r2SCAN+rVV10 run on a-GeSe₂, reaction Ge-Se + H2O → Ge-OH + H-Se of one molecule with one Ge-Se bond, for one 2.34 Å Ge–Se bond chosen for its low-energy transition state, attacked Ge coordinated by 4 Se, leaving Se by 2 Ge, Ge–Se–Ge angle 103° (remark: a learned potential made the glass) finished: theoretical zone-centre energy gap of the cell prior to the molecule's arrival = 1.28 eV, theoretical Γ-point band gap of the supercell in the pre-reaction complex = 1.24 eV, theoretical zone-center band gap of the reacted supercell = 1.24 eV
r2SCAN+rVV10 run on BPSG (Si₂₈B₆P₄O₇₅ model, Si:B:P = 14:3:2), reaction Si-O + H2S → Si-SH + H-O of one molecule with one Si-O bond, for one 1.62 Å Si–O bond chosen for its low-energy transition state, attacked Si coordinated by 4 O, leaving O by 2 Si, Si–O–Si angle 144° (remark: the glass is a bond-switching model) finished: theoretical zone-centre energy gap of the cell prior to the molecule's arrival = 5.78 eV, theoretical Γ-point band gap of the supercell in the pre-reaction complex = 4.25 eV, theoretical E_LUMO − E_HOMO at Γ for the TS cell = 5.54 eV, theoretical zone-center band gap of the reacted supercell = 4.87 eV
PBE0-D3(BJ) on r2SCAN+rVV10 geometries run on a-InGaZnO₄, reaction Ga-O + CH3OH → Ga-OCH3 + H-O of one molecule with one Ga-O bond, one scissile bond (1.91 Å, chosen for a low TS), attacked Ga center bound to 5 O, leaving-group O to 2 Ga and 1 In at 104° and 105° to the scissile bond (remark: a learned potential made the glass) finished: theoretical zone-centre energy gap of the cell prior to the molecule's arrival = 3.34 eV, theoretical Γ-point band gap of the supercell in the pre-reaction complex = 3.46 eV, theoretical E_LUMO − E_HOMO at Γ for the TS cell = 3.39 eV, theoretical zone-center band gap of the reacted supercell = 3.33 eV